Computed values

## HCoOCl (space group P63mc), (11-20) surface, 6.6 Å film
PBEsol+DMFT results
maximum long-time d-shell magnetic moment in the paramagnetic phase: 2.898 μB
largest equal-time local magnetic moment of any d shell: 2.917 μB

## RhCo3Pt2 (space group #164)
PBEsol+DMFT results
maximum long-time d-shell magnetic moment in the paramagnetic phase: 1.452 μB
largest equal-time local magnetic moment of any d shell: 1.836 μB
QP mass enhancement: 3.120

## Mn3FeAl4 (space group P4/mmm)
PBEsol+DMFT results
maximum long-time d-shell magnetic moment in the paramagnetic phase: 2.104 μB
largest equal-time local magnetic moment of any d shell: 2.651 μB

## Ta2Fe3Ga (space group #194)
PBEsol+DMFT results
maximum long-time d-shell magnetic moment in the paramagnetic phase: 1.060 μB
largest equal-time local magnetic moment of any d shell: 2.023 μB
QP mass enhancement: 2.541

## Nb3Al2C (space group #213)
PBEsol+DMFT results
maximum long-time d-shell magnetic moment in the paramagnetic phase: 0.038 μB
largest equal-time local magnetic moment of any d shell: 1.695 μB

## anti-ThCr2Si2-type La2BiO2, Nb_La, sublattice concentration 1/10
PBEsol+DMFT results
maximum long-time d-shell magnetic moment in the paramagnetic phase: 0.299 μB
largest equal-time local magnetic moment of any d shell: 1.493 μB

## HoNiBi (space group #216)
PBEsol+DMFT results
maximum long-time d-shell magnetic moment in the paramagnetic phase: 0.028 μB
largest equal-time local magnetic moment of any d shell: 0.942 μB

## CsCl-type CoFe, W_Co, sublattice concentration 1/16
PBEsol+DMFT results
maximum long-time d-shell magnetic moment in the paramagnetic phase: 2.277 μB
largest equal-time local magnetic moment of any d shell: 2.597 μB

## MgAl2O4 spinel (space group Fd-3m), Mo substituting for Al, 1 in 16
PBEsol+DMFT results
maximum long-time d-shell magnetic moment in the paramagnetic phase: 2.804 μB
largest equal-time local magnetic moment of any d shell: 2.962 μB

## Cd2InVAs4 (space group #82)
PBEsol+DMFT results
maximum long-time d-shell magnetic moment in the paramagnetic phase: 0.104 μB
largest equal-time local magnetic moment of any d shell: 1.812 μB

## Sc2Mn2CSi2 (space group #139)
PBEsol+DMFT results
maximum long-time d-shell magnetic moment in the paramagnetic phase: 0.597 μB
largest equal-time local magnetic moment of any d shell: 1.972 μB

## Mn2GeO4 (manganese orthogermanate), (010)-oriented slab, ca. 14 Å thick
PBEsol+DMFT results
remark: not the ground state
maximum long-time d-shell magnetic moment in the paramagnetic phase: 4.837 μB
largest equal-time local magnetic moment of any d shell: 4.853 μB

## NbCo2 (space group #227)
PBEsol+DMFT results
maximum long-time d-shell magnetic moment in the paramagnetic phase: 0.246 μB
largest equal-time local magnetic moment of any d shell: 1.753 μB

## Co4Pt4Ni(1 1 0) surface (space group #139), 11.2 Å thick film
PBEsol+DMFT results
maximum long-time d-shell magnetic moment in the paramagnetic phase: 1.738 μB
largest equal-time local magnetic moment of any d shell: 1.946 μB

## AgCo2GaF8 (space group #65), Zn_Ag, sublattice concentration 1/4
PBEsol+DMFT results
remark: not the ground state
maximum long-time d-shell magnetic moment in the paramagnetic phase: 2.954 μB
largest equal-time local magnetic moment of any d shell: 2.963 μB

## FeTaO4 (space group C2/m)
PBEsol+DMFT results
maximum long-time d-shell magnetic moment in the paramagnetic phase: 4.703 μB
largest equal-time local magnetic moment of any d shell: 4.731 μB